Calculated properties

r²SCAN ΔSCF predicts that a Zn atom (neighbours O at 1.88, 1.94 and 2.11 Å; H at 1.67 Å; nearest metal In at 2.98 Å; 1.67 Å from the defect) at interstitial H (charge -1; as H on metal; nearest metals Zn at 1.7 Å, In at 1.8 Å, Ga at 3.0 Å, Zn at 3.0 Å and Ga at 3.5 Å) in amorphous InGaZnO4 (cooled at 270 K/ps) (remark: not checked against measurements; a learned potential made the glass; usually not the lowest form at this charge; without the cell's charged background, about 0.2 eV higher per unit of positive charge) has a Zn 2p XPS binding energy shift vs. the mean over Zn atoms in the defect-free film of -0.12 eV.